Calculated properties

Au3Pd3Mg (#176) / r2SCAN / calculated band gap E_g 0.00 eV
Sr7Ge3N2 (#65) / r2SCAN / calculated band gap E_g 0.00 eV
C17H13FN2OS (P-1) / HSE06 / calculated band gap E_g 2.52 eV
AgDySi (#189) / HSE06 (remark: 4f levels left out) / calculated band gap E_g 0.00 eV
Cs2AlTe3O12 (R-3m) / HSE06 / calculated band gap E_g 0.32 eV
InNa3Br6 (#163) / r²SCAN+rVV10 / calculated band gap E_g 3.43 eV
In2SnGeTe4 (P2/m) / HSE06 / calculated band gap E_g 0.00 eV
C12H18N2O4 (#4) / r²SCAN+rVV10 / calculated band gap E_g 4.41 eV